At the rVV10 level, Bi_Se (site 1 of 3) in ZrSn₃Se₈ in P2/m (1-in-16 replacement) shows a density of states within about 0.4 eV of the Fermi level of 0.350 states/eV per atom.

At the GGA-PBEsol level, Cd_Ca (6-fold site) in Ca₅Ir₃O₁₂ in P6̄2m (1-in-10 replacement) shows a density of states within about 0.4 eV of the Fermi level of 0.576 states/eV per atom.

According to vdW-DF3-opt1, Cu_Ge in Hf₂Ge in I4/mcm (1-in-8 replacement) has a density of states within about 0.4 eV of the Fermi level of 0.653 states/eV per atom.

According to GGA-PBEsol, neutral V_Ge in SrAg₄Ge₂ in P2/m (supercell of 28 atoms) has a density of states within about 0.4 eV of the Fermi level of 0.355 states/eV per atom.